AgMg$_2$Ba in Cmcm was studied in DFT-PBE, where its density equals 4.13 g cm⁻³, its energy relative to the most stable decomposition products equals -23 meV/atom, its cohesive energy (E$_{coh}$) equals 2.06 eV atom⁻¹ and its total density of states (TDOS) at E$_F$ equals 0.60 per eV per atom. Ni$_9$Li$_4$B$_6$ in C222 was studied in DFT-PBE, where its enthalpy of formation equals -0.30 eV atom⁻¹. Tl$_3$SbS$_3$ in R3m was studied in DFT-PBE, where its enthalpy of formation equals -0.35 eV atom⁻¹. Within DFT-r2SCAN, AlBe$_2$KF$_8$ in C2/m is found to have an enthalpy of formation of -3.57 eV atom⁻¹. Pd$_5$Gd$_2$S$_8$ in P$\bar{4}$m2 was studied in DFT-r2SCAN, where its site magnetic moment (max.) equals 6.97 Bohr magnetons, its magnetisation μ$_{0M}$ equals 0.00 T and its energy change from FM to the most stable non-FM ordering equals -2 meV per magnetic atom. HeCoF$_3$ in I4$_1$/a was studied in r²SCAN+U, where its net spin moment equals 0.00 μ_B/atom. Within r²SCAN+rVV10, Nb$_2$CBr$_2$ in R$\bar{3}$m is found to have an enthalpy of formation of -0.94 eV atom⁻¹. Within DFT-HSE06, TiBa$_2$PoO$_6$ in R3 is found to have a theoretical electronic band gap of 3.06 eV. Within DFT-PBE, AuKS in Cmcm is found to have a theoretical minimum direct band gap of 2.22 eV. V$_2$Li$_5$Si$_2$O$_{10}$ in Pmm2 was studied in r²SCAN+U, where its site magnetic moment (max.) equals 1.45 Bohr magnetons, its magnetisation μ$_{0M}$ equals 0.00 T and its energy change from FM to the most stable non-FM ordering equals -1 meV per magnetic atom. Bi$_4$Ba$_8$H$_2$O in I4/mmm was studied in derived from G₀W₀@HSE06, where its G0W0 correction to the HSE06 band gap equals 0.41 eV. VBrCl in P6$_3$mc was studied in r²SCAN+rVV10, where its cell volume per atom equals 23.1 Å^3/atom. Cu$_2$Li$_5$Na$_2$Cl$_{11}$ in P$\bar{1}$ was studied in DFT-r2SCAN, where its cell volume per atom equals 20.9 Å^3/atom. Within r²SCAN+rVV10, Th$_3$O$_2$Te$_3$Cl$_2$ in P2$_1$/m is found to have an enthalpy of formation of -2.53 eV atom⁻¹. Within DFT-r2SCAN, silver sulphide in Cmcm is found to have a density of 6.73 g cm⁻³, an energy relative to the most stable decomposition products of -46 meV/atom and a cohesive energy (E$_{coh}$) of 3.02 eV atom⁻¹. When Ag2S (P21/c) is measured, the density is 7.3 g/cm³ (293 to 298 K) and the cohesive energy is 3.03 eV per atom (heats of formation). Within r²SCAN+U, Cs3NiO2(O2)2 in P-1 is found to have a site magnetic moment (max.) of 0.81 Bohr magnetons, a magnetisation μ$_{0M}$ of 0.15 T and an energy change from FM to the most stable non-FM ordering of 8 meV per magnetic atom. AlCu$_2$BS$_4$ in Pmn2$_1$ was studied in r²SCAN+rVV10, where its cell volume per atom equals 16.0 Å^3/atom. Ga$_4$Pt$_9$Mn$_6$ in P$\bar{4}$m2 was studied in DFT-r2SCAN, where its density equals 13.62 g cm⁻³, its energy relative to the most stable decomposition products equals 45 meV/atom, its cohesive energy (E$_{coh}$) equals 4.99 eV atom⁻¹ and its total density of states (TDOS) at E$_F$ equals 0.21 per eV per atom. Within DFT-r2SCAN, CaMg2FeH8 in P-3m1 is found to have an enthalpy of formation of -0.41 eV atom⁻¹. Within DFT-r2SCAN, CrKCsO$_4$ in P3m1 is found to have a mass of O$_2$ liberated in step 1 per unit mass of starting material of 2.4 %. Within DFT-PBE, Cr$_2$PSe$_3$Cl$_3$ in Cc is found to have an enthalpy of formation of -0.69 eV atom⁻¹. CuOsCoTi$_3$ in P3m1 was studied in DFT-r2SCAN, where its enthalpy of formation equals -0.41 eV atom⁻¹. Within DFT-r2SCAN, PtYSi in P$\bar{6}$m2 is found to have an enthalpy of formation of -1.26 eV atom⁻¹. Within r²SCANh, ZnMgGe$_2$P$_4$ in I$\bar{4}$ is found to have a cell volume per atom of 20.9 Å^3/atom.